First-principles data

## InGaZnO4 (amorphous), reaction Ga-O + NH3 → Ga-NH2 + H-O of one molecule with one Ga-O bond, site: 1.84 Å Ga–O bond (typical), attacked Ga CN 4 (O), leaving O with 2 Ga and 1 Zn neighbours at 118° and 122° to the bond, molecule present, not yet reacted
r²SCAN+rVV10 results
remark: a learned potential made the glass; other bonds change too
Bader charge of the attacked Ga: 1.86 e
Bader charge of the leaving O: -1.28 e
Bader charge of the molecule's N: -1.31 e
Bader charge of the transferred H: 0.44 e